r²SCAN+U gives Fe2 Ga1 O9 Sr3 (#164) a second-order elastic constant C11 of 280 GPa, a second-order elastic constant C12 of 92.2 GPa, a second-order elastic constant C13 of 85.4 GPa, a second-order elastic constant C33 of 291 GPa, a second-order elastic constant C44 of 90.6 GPa and a second-order elastic constant C14 of 10.8 GPa.
DFT (r2SCAN) gives Al2 Ni2 Y1 (#129) a second-order elastic constant C11 of 153 GPa, a second-order elastic constant C12 of 83.5 GPa, a second-order elastic constant C13 of 106 GPa, a second-order elastic constant C33 of 137 GPa, a second-order elastic constant C44 of 34.5 GPa and a second-order elastic constant C66 of 29.2 GPa.
DFT (r2SCAN) gives Ir3 La5 (#130) a second-order elastic constant C11 of 84.0 GPa, a second-order elastic constant C12 of 68.9 GPa, a second-order elastic constant C13 of 46.2 GPa, a second-order elastic constant C33 of 79.0 GPa, a second-order elastic constant C44 of 14.9 GPa and a second-order elastic constant C66 of 14.0 GPa.
DFT (r2SCAN) predicts that Au3 Cu2 Pd3 (#71) has a second-order elastic constant C11 of 218 GPa, a second-order elastic constant C12 of 141 GPa, a second-order elastic constant C13 of 158 GPa, a second-order elastic constant C22 of 218 GPa, a second-order elastic constant C23 of 143 GPa and a second-order elastic constant C33 of 196 GPa.